Calculated properties

formula, space group, system, method, result
alpha-scandium, -, under 4.5 GPa pressure, DFT-PBEsol, basal-plane ρλ 12.76 10⁻¹⁶ Ω m²; c-axis resistivity–mean free path product 4.729 10⁻¹⁶ Ω m²
AuGa2, Fm-3m, -1.2% uniaxial strain along [001], DFT-r2SCAN, basal-plane ρλ 10.45 10⁻¹⁶ Ω m²; c-axis resistivity–mean free path product 11.19 10⁻¹⁶ Ω m²; strain-induced change in total energy 0.088 meV/atom; σ_uniaxial (tensile > 0) -0.266 GPa
breithauptite (NiSb), P63/mmc, -, DFT-PBEsol, basal-plane ρλ 9.252 10⁻¹⁶ Ω m²; c-axis resistivity–mean free path product 10.20 10⁻¹⁶ Ω m²
LiPd, P-6m2, -, DFT-r2SCAN, basal-plane ρλ 9.263 10⁻¹⁶ Ω m²; c-axis resistivity–mean free path product 34.97 10⁻¹⁶ Ω m²
AlB2-type magnesium diboride, -, uniaxial strain ε = +0.8% along [0001], DFT-r2SCAN, basal-plane ρλ 8.506 10⁻¹⁶ Ω m²; c-axis resistivity–mean free path product 11.57 10⁻¹⁶ Ω m²; strain-induced change in total energy 0.541 meV/atom; σ_uniaxial (tensile > 0) 2.006 GPa
PtCu3, Pm-3m, +2.4% uniaxial strain along [001], DFT-PBEsol, basal-plane ρλ 8.318 10⁻¹⁶ Ω m²; c-axis resistivity–mean free path product 8.903 10⁻¹⁶ Ω m²; strain-induced change in total energy 2.234 meV/atom; σ_uniaxial (tensile > 0) 2.626 GPa
B2 MgAu, -, uniaxial strain ε = -1.6% along [001], DFT-PBEsol, basal-plane ρλ 8.702 10⁻¹⁶ Ω m²; c-axis resistivity–mean free path product 8.671 10⁻¹⁶ Ω m²; strain-induced change in total energy -0.609 meV/atom; σ_uniaxial (tensile > 0) 0.077 GPa
γ-VH2, Fm-3m, -1.5% biaxial strain in the (001) plane, DFT-PBEsol, basal-plane ρλ 7.323 10⁻¹⁶ Ω m²; c-axis resistivity–mean free path product 6.430 10⁻¹⁶ Ω m²; strain-induced change in total energy 2.889 meV/atom; half-trace of the in-plane stress tensor (compression negative) -5.215 GPa
HfMoVC2, R3m, -, DFT-PBEsol, basal-plane ρλ 16.34 10⁻¹⁶ Ω m²; c-axis resistivity–mean free path product 18.01 10⁻¹⁶ Ω m²; Poisson's ratio νH in the Hill approximation 0.254; isotropic aggregate VP 6.596 km/s; polycrystalline transverse sound velocity 3.786 km/s; ΘD (elastic) 549.9 K
hexagonal molybdenum monophosphide, #187, -, DFT-PBEsol, basal-plane ρλ 12.43 10⁻¹⁶ Ω m²; c-axis resistivity–mean free path product 8.893 10⁻¹⁶ Ω m²
hexagonal RuNbN2, #187, lattice fixed to that of TaNbN2, DFT-r2SCAN, basal-plane ρλ 9.601 10⁻¹⁶ Ω m²; c-axis resistivity–mean free path product 6.236 10⁻¹⁶ Ω m²
rhombohedral dibarium nitride, #166, biaxially strained by +2.4% in the (0001) plane, DFT-PBEsol, basal-plane ρλ 24.42 10⁻¹⁶ Ω m²; c-axis resistivity–mean free path product 90.67 10⁻¹⁶ Ω m²; strain-induced change in total energy 7.103 meV/atom; half-trace of the in-plane stress tensor (compression negative) 1.385 GPa